We ran r²SCAN+rVV10 on the band of the antisymmetric deformation of CH3 bonded to Ga (2 modes per cell) at the reacting site after the step O-GaMe2* + H2O → O-GaMe(OH)* + CH4 (earlier: GaMe3 binds at O-H and loses Me as CH4) on InGaZnO4 (amorphous, surface OH: 6.9 nm⁻²) (1.2 nm² cell) (remark: not checked against measurements; one small patch, and a learned potential made the glass; the product may have lower forms) and found that its surface-normal component of the infrared intensity per cell is 0.2 km/mol.
When the band of the bend of OH bonded to Hf and Si (the higher in wavenumber of 2 such; one mode per cell) at the reacting site after the step B-O-H* + Hf(NMe2)4 → B-O-Hf(NMe2)3* + HNMe2 (earlier: BCl3 binds at O-H and loses Cl as HCl, then H2O replaces the grafted group's Cl with OH, releasing HCl (twice)) on hydroxylated α-cristobalite SiO2(101) (single silanols, 4.9 OH/nm²) (1.6 nm² cell) is calculated with rev-vdW-DF2 (remark: not checked against measurements; the product may have lower forms), the surface-normal component of the infrared intensity per cell is 27 km/mol.
When the band of the bend of NH bonded to two Si (mixed with the torsion of NH2 bonded to Si; the lower in wavenumber of 2 such; one mode per cell) at the reacting site before the step N-H* + N-HfCl3* → (N)2HfCl2* + HCl (earlier: HfCl4 binds at N-H and loses Cl as HCl) on β-Si3N4(0001) with 6.0 NH2 and 6.0 NH per nm² (1.5 nm² cell) is calculated with GGA-PBEsol (remark: not checked against measurements; rough, from few k-points), the total in-plane IR intensity per cell (both components added) is 23 km/mol.
We ran GGA-PBEsol on the band of the twist of SiH2 bonded to two Si (mixed with the rock of SiH3 bonded to Si; one mode per cell) at the reacting site after the step Si2H6(g) → Si2H5* + H* (at an adatom and the nearest rest atom (bare Si and bare Si)) on 2×2 adatom structure of clean Si(111) (1.5 nm² cell) (remark: not checked against measurements; the product may have lower forms) and found that its surface-normal component of the infrared intensity per cell is 11 km/mol.
We ran r²SCAN+rVV10 on the band of the skeletal bend at Co bonded to six C and three Ru (mixed with the skeletal bend at Ru bonded to C, O and 9 Ru; one mode per cell) at the reacting site after the step CoCp(CO)2 → Co(C5H5)(CO)* + CO* on bare Ru(0001) (1.0 nm² cell) (remark: not checked against measurements; the product may have lower forms) and found that its surface-normal component of the infrared intensity per cell is 6.1 km/mol.
We ran rev-vdW-DF2 on the band of the in-plane vibration of H bonded to three Mo (mixed with the up-and-down vibration of H bonded to three Mo; the lower in wavenumber of 2 such; one mode per cell) at the reacting site before the step Cl* + H* → HCl (earlier: HCl dissociates at a bond to H) on clean (110) surface of molybdenum (1.1 nm² cell) (remark: not checked against measurements) and found that its surface-normal component of the infrared intensity per cell is 0.4 km/mol.
When the band of the Hf-O stretch of OH bonded to two Hf (the lower in wavenumber of 2 such; one mode per cell) at the reacting site before the step O-H* + O-HfCl3* → (O)2HfCl2* + HCl (earlier: HfCl4 binds at O-H and loses Cl as HCl) on hydroxylated monoclinic HfO2(-111) slab carrying 2.3 bridging and 2.3 terminal OH groups per square nanometer (1.3 nm² cell) is calculated with GGA-PBEsol (remark: not checked against measurements; less sure, as it couples to atoms that were held), the surface-normal component of the infrared intensity per cell is 2.5 km/mol.
When the band of the antisymmetric C-H stretch of CH3 bonded to Si (6 modes per cell) at the reacting site before the step O-SiMe3* + Al2Me6 → O-Al2Me5* + SiMe4 (earlier: SiMe3(NMe2) binds at O-H and loses NMe2 as HNMe2) on hydroxyl-terminated α-Al2O3(0001) (15.3 μ-OH/nm²) (1.4 nm² cell) is calculated with rev-vdW-DF2 (remark: not checked against measurements), the surface-normal component of the infrared intensity per cell is 30 km/mol.